{"formula": "amorphous SiO2 of low density", "case": "one triplet O2 molecule, at one cell's bottleneck, centred 3.15 Å from the nearest atom of the undisturbed glass, closest contact O to O 3.12 Å", "xc": "r2SCAN on r2SCAN+rVV10 geometries", "remark": "not checked against measurements; the glass is a bond-switching model; the search can miss sites where the gas takes an electron or reacts; the top is approximate, as no saddle converged", "barrier to permeation (highest point of the easiest path through the glass, relative to the free gas) [eV]": -0.05, "barrier to diffusion (highest point of the easiest path through the glass, relative to the lowest site) [eV]": 0.04}
{"formula": "amorphous Si3N4 with 4.3 NH2 and 4.3 NH per nm²", "case": "reaction [C2H3O2]* + MoCl5 → Cl* + [C2H3O2]MoCl4 at a full inhibitor layer of acetic acid (bound by AcOH + NH2* → C2H3O2* + NH3; 4.3 per nm²), 1.16 nm² cell", "xc": "rev-vdW-DF2//r2SCAN+rVV10", "remark": "not checked against measurements; an unconfirmed saddle; its edge-sharing tetrahedra may be unusually reactive; one patch of a glass that a learned potential made; the slab has a lower form", "transition-state energy (relative to the separated reactants) [eV]": 1.20, "activation barrier (from the adsorbed state) [eV]": 1.92}
{"formula": "free-standing (0001) film of 6 cation layers cut from layered hexagonal (P63/mmc) AlN", "case": "pristine surface, indexed using lattice parameters 3.3, 3.3 and 4.1 Å", "xc": "r2SCAN+rVV10", "remark": "this method missed its lab check", "change from the bulk in the spacing between cation layers 1 and 2 (counted from the surface, mean of both faces) [%]": -2.9, "change from the bulk in the spacing between cation layers 2 and 3 (counted from the surface, mean of both faces) [%]": 0.6, "change from the bulk in the spacing between cation layers 3 and 4 (counted from the surface, mean of both faces) [%]": -0.1}
{"formula": "Mo_2 on F-terminated TiN(111), F filling every site of the next N layer", "case": "adsorption only, no surface reaction", "xc": "r2SCAN+rVV10", "remark": "this method missed its lab check; rests on an intact structure that is metastable against reacting with the surface; an idealized termination", "energy of the heaped or upright form less the flat-lying form [eV]": 0.06}
{"formula": "reaction Sc(cyclo[C(CH2)CHCHCHCH])* → Sc* + cyclo[C(CH2)CHCHCHCH]* on Al/Sc-terminated Al3Sc(111) precovered with 12.1 N per nm²", "case": "1.16 nm² of surface per periodic cell", "xc": "RPBE//rev-vdW-DF2", "remark": "the layer has a lower arrangement that the search missed; the surface itself rearranges; counts from the reactant's rearranged layer; the top may be too high, as its layer is in a higher form than the reactant's; may include a further rebuilding of the surface", "energy of the transition state less that on the clean surface, both relative to the gas [eV]": -1.22}
{"formula": "diamond cubic silicon", "case": "V_{Si}–As_{Si} center, net magnetization 1 μB (q = 0), 0 μB (q = -1)", "xc": "r²SCAN", "remark": "the spin is unsure; a lower electronic state was found; such energies were too low in their lab check", "vertical photoionization energy (electron release from charge -1) [eV]": 0.42, "vertical emission energy if radiative (hole capture at charge -1) [eV]": 0.35}
{"formula": "Mo on S's site in free-standing monolayer 2H-WS2", "xc": "r2SCAN+rVV10+SOC", "remark": "such values missed their lab check", "transition level above valence band (+1/0) [eV]": 0.09, "transition level below conduction band (+1/0) [eV]": 1.62, "transition level relative to the vacuum level (+1/0) [eV]": -5.63, "transition level above valence band (0/-1) [eV]": 1.30, "transition level below conduction band (0/-1) [eV]": 0.41, "transition level relative to the vacuum level (0/-1) [eV]": -4.42}
{"formula": "the second intermediate in the aqueous cleavage of the Si-O bond of Si(OH)3-OH by two HF", "case": "3 further explicit waters, etchant at 1 mol/L, its parts already together, associative path; at this point: adduct", "xc": "B3LYP-D4/C-PCM", "Si-O distance (bond to the leaving group) [Å]": 1.854, "Si-F distance (new bond) [Å]": 1.710, "angle between the new bond and the bond to the leaving group [degrees]": 179}
{"formula": "4H-polytype SiC, (000-1) surface with bilayer steps, remaining dangling bonds terminated by H", "case": "reaction Si2H6(g) → SiH3* + SiH3* (dissociative adsorption) at two neighbouring atoms of a step's edge (bare Si and bare Si), cell cross-section 2.62 nm² parallel to the surface", "xc": "RPBE//r2SCAN+rVV10", "remark": "not checked against measurements; a structure isn't fully relaxed; its electronic state is in doubt", "reaction energy (from the separated reactants to the product) [eV]": -1.63}
{"formula": "reaction Rh(acac)(CO)2* + H* → Rh(CO)2* + Hacac* on Rh(111) precovered with 10.2 H per nm²", "case": "1.57 nm² cell, Hacac: acetylacetone (enol), acac: acetylacetonate", "xc": "rev-vdW-DF2", "remark": "the barrier may be too low, as DFT didn't follow the whole path; DFT didn't follow the whole path", "Rh-O distance in the transition state (breaking bond) [Å]": 2.80, "O-H distance in the transition state (forming bond) [Å]": 0.99, "magnitude of the transition state's imaginary frequency (rigid slab) [cm-1]": 35, "net Bader charge on the adsorbate in the transition state [e]": -0.45, "zero-point correction to the forward barrier [eV]": 0.08}
{"formula": "Si32P4O74 supercell representing PSG with Si/P = 8", "case": "one Ne atom, deepest energy well in a single cell, centered 2.96 Å from the closest atom of the undisturbed matrix, with a closest contact of 2.97 Å between Ne and O", "xc": "rev-vdW-DF2 on r2SCAN+rVV10 geometries", "remark": "not checked against measurements; the glass is a bond-switching model", "solution energy (from the free gas, negative if bound) [eV]": -0.08}
{"formula": "molybdenum", "sg": "Im-3m, no. 229", "case": "(111) equi-biaxial tensile straining with free Poisson relaxation perpendicular to the plane", "xc": "r²SCAN", "remark": "past the first instability in r2SCAN", "lowest phonon frequency (over a small supercell's wavevectors without the translations, negative if imaginary, at 6% biaxial strain) [THz]": -0.83, "lowest phonon frequency (over a small supercell's wavevectors without the translations, negative if imaginary, at 10% biaxial strain) [THz]": -3.24, "lowest phonon frequency (over a small supercell's wavevectors without the translations, negative if imaginary, at 16% biaxial strain) [THz]": -4.25}